Q: What does r2SCAN give for beryllium-site antimony in wurtzite BeO?
A: The unpaired-spin count for q = -3 is 0.0, the unpaired-spin count for q = -4 is 1, the unpaired-spin count for q = -5 is 0.0, the on-site magnetic moment of Sb in the +2 charge state, integrated over the PAW sphere is 0.21 Bohr magnetons, the on-site magnetic moment of Sb in the 0 charge state, integrated over the PAW sphere is 0.33 Bohr magnetons and the on-site magnetic moment of Sb in the -2 charge state, integrated over the PAW sphere is 0.29 Bohr magnetons.

Task: estimate the LAK on r²SCAN geometries result for an In atom (bonded to 5 O; 3.48 Å from the defect) at interstitial H (charge -1; as H on metal; nearest metals Ga at 1.8 Å, In at 2.0 Å, In at 2.7 Å, In at 3.0 Å and Ga at 3.0 Å) in amorphous In-Ga-Zn-O (In:Ga:Zn = 2:2:1) (remark: such values missed their lab check, which had only other elements; a learned potential made the glass; usually not the lowest form at this charge).
Answer: ¹¹⁵In NMR quadrupolar coupling parameter C_Q 125 MHz

Task: estimate the r²SCAN+rVV10 result for the reaction O-H* + O-Hf(NMe2)3* → (O)2Hf(NMe2)2* + HNMe2 (later ligand exchange; following O-H* + Hf(NMe2)4 → O-Hf(NMe2)3* + HNMe2; the grafted Hf is bonded to one O and one OH of the surface) on amorphous HfO2 surface bearing 6.7 OH groups per nm² (1.19 nm² cell) (remark: one patch of a glass that a learned potential made).
Answer: QTAIM (Bader) charge of the reacting Hf atom at the transition state 2.52 e and QTAIM (Bader) charge of the reacting N atom at the transition state -1.23 e

Q: What does optB88-vdW//rev-vdW-DF2 give for the reaction Si3H8* → SiH3SiH2* + SiH3* on Si-terminated Mo5Si3(110) (remark: the same calculation in rev-vdW-DF2 missed its lab check; it probably has a faster way to split; only an estimate, as no saddle converged; a reactant or product has no intact minimum)?
A: The transition-state energy referenced to the vapour-phase reactant is -0.64 eV.

Task: estimate the r²SCAN with semicore states result for an O atom (bonded to 2 In and 2 Zn at 1.93 to 2.22 Å) in amorphous In-Zn mixed oxide with a molar In-to-Zn ratio of 1:3 (defect-free, quenched sample 3) (remark: such values missed their lab check; a learned potential made the glass; the sign means little, as η is near 1).
Answer: ¹⁷O quadrupolar coupling constant C_Q 2.47 MHz

Q: What does CCSD(T)//ωB97X-D3(BJ) give for the gas-phase dissociation PH(OMe) → PH + OCH3 (remark: not checked against measurements)?
A: The bond dissociation energy at 0 K is 3.32 eV.

Task: estimate the B2GP-PLYP-D3(BJ)//ωB97X-D3(BJ) result for gaseous AlF2 (name: aluminium difluoride) (remark: not checked against measurements).
Answer: VIE 9.58 eV, vertical electron affinity 1.62 eV, adiabatic EA 1.88 eV and anion VDE 2.20 eV

Q: What does LAK on r²SCAN geometries give for an O atom (bonded to 3 In at 2.06 to 2.11 Å) in amorphous In-Ga-Zn-O (In:Ga:Zn = 2:1:1) (defect-free, quenched sample 7) (remark: such values missed their lab check; a learned potential made the glass)?
A: The ¹⁷O quadrupolar coupling constant C_Q is 5.19 MHz.